First-principles data

Crystal; Case; Functional; Remark; log10(r_net / s⁻¹) per site at 250 °C, competing reactions neglected; log10(r_net / s⁻¹) per site at 400 °C, competing reactions neglected; log10(r_net / s⁻¹) per site at 550 °C, competing reactions neglected
a-Ta₂O₅ (4.7 OH/nm²); "reaction O-H* + MoO2Cl2 → O-MoOCl2(OH)* at a full inhibitor layer of butylphosphonic acid (bound by BuPO3H2 + OH* → PC4H10O3* + H2O; 4.7 per nm²), less one molecule per cell,, supercell area 1.27 nm², p_gas = 10 Pa"; transition-state theory on rev-vdW-DF2//r²SCAN+rVV10; "not checked against measurements; a surface atom is drawn up, over an unknown barrier; an unconfirmed saddle; one patch of a glass that a learned potential made; the product can fall back, so it assumes a further step that takes 1 s; the reference layer relaxed to a lower form; the slab has a lower form; with estimated vibrations"; -15.4; -15.1; -14.8